An ordered monolayer of the amine C18H39N (R-NH2 → RNH2*, R = octadecyl) on clean tetragonal W2N(001) with the β-Mo2N structure (molecular coverage 3.64 nm⁻², 2 per periodic cell) was studied in BEEF-vdW on rev-vdW-DF2 geometries (remark: not checked against measurements), where its work function Φ of the uncoated substrate equals 4.18 eV.